First-principles data

We ran r²SCAN+rVV10 on the reaction Ru(tmm)(CO)3 → Ru(tmm)(CO)2* + CO (Ru(tmm)(CO)3 = tricarbonyl(trimethylenemethane)ruthenium) on amorphous Al2O3 with 7.2 F per nm² (1.11 nm² cell) (remark: one patch of a glass that a learned potential made; the slab has a lower form) and found that its Ru–F bond length of the newly formed bond in the product is 2.26 Å.